crystal, symmetry, method, remark, alloy formation enthalpy from the R-3m parent compounds CsRb2Au3Sb2 and CsRb2Au3As2 [meV/atom]
Cs2Rb4Au6Sb3As, "Pm, monoclinic", r2SCAN meta-GGA, doubtful: it includes the strain energy of another functional's geometry, 2.153